HfOBr2 in Immm, orthorhombic by a fit to the RPA's screening (on r2SCAN's bands) -> screening wavenumber 1.23 Å⁻¹